First-principles data

AgIn2AsS2 (I-4m2) | the RPA on the bulk modulus (on r2SCAN's orbitals) | bulk modulus K calculated within the RPA: 62 GPa
Mg2Be2ON2 (R-3m) | the RPA on the bulk modulus (on r2SCAN's orbitals) | bulk modulus K calculated within the RPA: 189 GPa
Ti7Ru5Os4Sb4 (R3m) | the RPA on the bulk modulus (on r2SCAN's orbitals) | bulk modulus K calculated within the RPA: 226 GPa
rock-salt ScP (Fm-3m) | the RPA on the bulk modulus (on r2SCAN's orbitals) | bulk modulus K calculated within the RPA: 105 GPa
Hf3ZnC2 (P63/mmc) | the RPA on the bulk modulus (on r2SCAN's orbitals) | bulk modulus K calculated within the RPA: 153 GPa